DFT results

| formula | symmetry | system | functional | remark | result |
|---|---|---|---|---|---|
| Ag2Pt3 | - | film with its surfaces parallel to the (0001) planes, slab thickness of about 12 Å | HSE06 | doubtful | WF 5.83 eV |
| Ir5Mn3 | Cmmm | - | r2SCAN | - | cell length a 7.341 Å; b-axis lattice constant 7.792 Å; c lattice constant 3.886 Å |
| Cu4Pd3 | R-3 | - | MS-B86bl | doubtful: the average over energy may be far from the value at the Fermi level itself, and can even change the other way | DOS near E_F (about ±0.4 eV) 0.658 states/eV per atom |
| CuNiSr2As2 | P-6m2 | neutral Cu vacancy, 24-site supercell, all Δμ = 0 relative to the elemental phases | PBEsol | - | defect formation enthalpy ΔH_f 0.71 eV |
| GaIn6Mg2 | Immm | - | MS-PBEl | doubtful: it includes the strain energy of another functional's geometry | formation energy -0.05 eV atom⁻¹ |
| Bi2Sr2O5 | Pnma | Si substitutional on Bi (site 2 of 2), substituted fraction x = 1/8 | r2SCAN | - | energy of substitution -2.87 eV |
| Hf3Te2 | I4/mmm | - | vdW-DF3-opt2 | - | DOS near E_F (about ±0.2 eV) 0.564 states/eV per atom |
| beta-aluminium titanate | - | Ni substitutional on Al, Ni doping level: 12.5% | MS1 | - | M_tot per cell 1 Bohr magnetons |
| GaV2C | P6_3/mmc | - | GAM | - | DOS near E_F (about ±0.2 eV) 0.570 states/eV per atom |
| Ni2Co2Ru3Fe | Fmm2 | - | PET-OMat-S (machine-learned potential) | - | V/N 12.0 Å³ per atom |
| InSiTe3 | C2/m | - | r2SCAN+D3(BJ)+SOC | doubtful: it includes the strain energy of another functional's geometry | formation energy -0.29 eV atom⁻¹ |
| In3Ga3Se8 | R-3m | neutral Ga-on-Se antisite (next to 1 Ga and 3 In), 28-atom cell, from the pure elements | MACE-MPA-0 (machine-learned potential) | - | defect formation enthalpy ΔH_f 1.50 eV |
| TiSn2S4TeSe | Cm | - | r2SCAN+D3(BJ) | - | theoretical density 4.667 g/cc; average nearest-neighbour interatomic distance 2.546 Å; cell length a 14.23 Å; b-axis lattice constant 3.613 Å; c lattice constant 8.967 Å; lattice angle β of the conventional cell 106.8 deg |
| cubic zinc dioxide | - | (001) face, 4.9 Å thick film | HSE12 | - | theoretical E_g^dir 4.688 eV |
| Y5NiAu4 | P4/mmm | (110) surface, 7.5 Å film | SevenNet-l3i5 (machine-learned potential) | - | γ_surf 0.70 J/m2 |
| Ge4Zn2O4Br3Cl | P1 | - | r2SCAN+rVV10 | - | formation energy -1.21 eV atom⁻¹ |